- clean Ge(100)-p(2×2) with buckled dimers, surface Ge atom (bonded to 3 Ge, and to F of the adsorbate; 0.4 Å below the adsorbate-free surface's top heavy atom; one of 3 alike) beside reacted ClF3 (split into Cl (on Ge) and 3 × F (on Ge)), coverage 0.78 per nm²: HSE06 ΔSCF on r2SCAN+rVV10 geometries (remark: a 3p hole stands in for the 3d one; other products may be lower) Ge 3d5/2 XPS binding energy referred to the vacuum level of the surface before adsorption and calibrated to a single measured peak 34.53 eV, EB(Ge 3d5/2) − EB(substrate Ge 3d5/2) 0.71 eV